DFT results

formula & system & method & remark & result \\
\hline
substitutional zinc (Zn_Hf) near the interface in an amorphous HfO$_{2}$-on-InGa$_{3}$Zn$_{2}$O$_{8}$ stack, both layers amorphous & a-HfO$_{2}$ side, 0.9 Å from interface 2, site with 6 O nearest neighbors & HSE & one site in one model; this method missed its lab check & Fermi-contact term A$_{iso}$ for O-17, atom of highest spin density, q = +1 -50.6 MHz \\
interstitial O atom in the vicinity of the a-HfO$_{2}$/a-InGaZnO$_{4}$ interface & 5.5 Å deep in the a-HfO$_{2}$ layer measured from interface 2, with bonds to 2 Hf and 1 O when charged +2, and to 3 Hf when charged -2 & HSE & one site in one model; its depth differs with its charge; this method missed its lab check & Fermi-contact term A$_{iso}$ for O-17, atom of highest spin density, q = +1 -44.7 MHz \\
O interstitial near the o-Hf$_{0.5}$Zr$_{0.5}$O$_{2}$(100)/a-SiO$_{2}$ interface & 0.4 Å into the orthorhombic Hf0.5Zr0.5O2 from interface 2, bonded to 1 Hf + 1 Si + 1 Zr at charge +2, bonded to 1 Hf + 1 Si + 1 Zr at charge -2 & HSE & one site in one model; the defect moves or rebonds away from this site; this method missed its lab check & Fermi-contact term A$_{iso}$ for O-17, atom of highest spin density, q = +1 -54.7 MHz \\
In on Si's site near the interface of amorphous SiO2 on amorphous InGaZnO4 & 1.4 Å into the amorphous SiO2 from interface 1, at a site bonded to 4 O & HSE & one site in one model; this method missed its lab check & Fermi-contact term A$_{iso}$ for O-17, atom of highest spin density, q = +1 -24.7 MHz \\
interstitial O atom in the vicinity of the a-HfO$_{2}$/a-Al$_{2}$O$_{3}$ interface & 5.5 Å deep in the a-Al$_{2}$O$_{3}$ layer measured from interface 1, with bonds to 1 Al and 1 O when charged +1, and to 3 Al when charged -2 & HSE & one site in one model; this method missed its lab check & Fermi-contact term A$_{iso}$ for O-17, atom of highest spin density, q = +1 -41.4 MHz \\
interstitial-type O defect near the interface of a monoclinic HfO$_{2}$(001) layer on non-crystalline SiO$_{2}$ & site in a-SiO$_{2}$ at 5.5 Å from interface no. 1, bound to 1 O in the +2 state and to 2 Si in the -2 state & HSE & one site in one model; the defect moves or rebonds away from this site; its depth differs with its charge; this method missed its lab check & Fermi-contact term A$_{iso}$ for O-17, atom of highest spin density, q = +2 -41.2 MHz \\
interstitial C near the interface of SiO2 on 4H-SiC(11-20) & 4.6 Å into the amorphous SiO2 from interface 2, bonded to 1 O + 1 Si at charge +2, bonded to 1 O + 2 Si at charge -2 & HSE & one site in one model; this method missed its lab check & Fermi-contact term A$_{iso}$ for O-17, atom of highest spin density, q = +1 -30.1 MHz \\
interstitial O atom in the vicinity of the a-Al$_{2}$O$_{3}$/a-In$_{3}$GaZn$_{2}$O$_{8}$ interface & 2.4 Å into amorphous In$_{3}$GaZn$_{2}$O$_{8}$ from interface 1, bonded to 2 Ga + 1 O at charge +2 and to 2 Ga + 1 Zn at charge -2 & HSE & one site in one model; its depth differs with its charge; this method missed its lab check & Fermi-contact term A$_{iso}$ for O-17, atom of highest spin density, q = -1 -72.7 MHz \\
missing oxygen atom with 2 added fluorine atoms near the interface of o-Hf$_{0.5}$Zr$_{0.5}$O$_{2}$(100) on a-Al$_{2}$O$_{3}$ & distance from interface 1 into the amorphous Al$_{2}$O$_{3}$: 0.0 Å & HSE & one site in one model; this method missed its lab check & Fermi-contact term A$_{iso}$ for O-17, atom of highest spin density, q = +1 -55.3 MHz \\